Compound & Space group & Functional & Formation enthalpy [eV atom⁻¹] \\
\hline
monoclinic BeAs2 & C2/c & DFT (r2SCAN) & -0.2 \\
hexagonal Hf2Al3C4 & P63/mmc & DFT (r2SCAN) & -0.6 \\
tetragonal Sr2RhTaO6 & I4/m & DFT (r2SCAN) & -2.7 \\
trigonal InGaVF6 & P312 & r²SCAN+U & -2.7 \\
orthorhombic BaB2S6 & Cmce & DFT (r2SCAN) & -0.9 \\
rhombohedral Mg2FePtO6 & R3 & r²SCAN+U & -1.8 \\
cubic caesium silver bismuth chloride & - & r²SCAN+rVV10 & -1.6 \\
Sc4Co7Ge6 & Im-3m & DFT (r2SCAN) & -0.5 \\
tetragonal AgCuIn2S4 & I-42m & DFT (r2SCAN) & -0.6 \\
monoclinic AgFe(SeO4)2 & C2/m & r²SCAN+U & -0.9 \\
monoclinic CaLaMnNbO6 & Pc & r²SCAN+U & -3.2 \\
trigonal Sr2Zn2O2SeS & P3m1 & DFT (r2SCAN) & -2.0 \\
tetragonal CuIn2PSe2 & I-4m2 & r²SCAN+rVV10 & -0.5 \\
tetragonal Sr2CuO2(CO3) & I4/m & DFT (r2SCAN) & -2.2 \\
HoCrTeO6 & P-31c & r²SCAN+U & -2.4 \\
monoclinic CsDyMo2O8 & P2/c & DFT (r2SCAN) & -2.7 \\